O-site vacancy in an amorphous InGaZnO₄ model cooled at 270 K/ps, 168-atom supercell, sample 4, EF at the CBM, referenced to ½O₂ | r2SCAN (remark: a learned potential made the glass; not checked against measurements; corrected for the glass's own relaxation) | E_f + Em (lowest formation energy, long-range migration barrier), q = +2 3.42 eV